Computed values

near-interface C dangling bond (Si3 backbonds) + NH2, SiO2 on polar 4H-SiC, d = 1.0 Å into 4H-SiC, interface 2: SiO2/C-face 4H-SiC(000-1) by HISS (remark: one site in one model; the site was built around H, so may be tight; a lower structure may be missing; its depth differs with its charge; not checked against measurements) → passivation reaction energy (negative if exothermic) exchanging atoms with N2 molecules and H2 molecules (Fermi level at mid-gap of 4H-SiC) -1.06 eV, passivation reaction energy (negative if exothermic) from NH3, releasing 1/2 H2 (Fermi level at mid-gap of 4H-SiC) 0.17 eV
an O vacancy with added NH near the interface of amorphous Al2O3 on amorphous InGaZnO4, 6.4 Å into the amorphous InGaZnO4 from interface 1 by r2SCAN (remark: one site in one model; the defect moves or rebonds away from this site; a lower structure may be missing; the passivant doesn't stay bonded at the defect; includes a wider rearrangement of the stack; an unsure charge correction; its depth differs with its charge; not checked against measurements) → passivation reaction energy (negative if exothermic) exchanging atoms with N2 molecules and H2 molecules (Fermi level at mid-gap of amorphous InGaZnO4) 1.02 eV, passivation reaction energy (negative if exothermic) from NH3, releasing H2 (Fermi level at mid-gap of amorphous InGaZnO4) 2.01 eV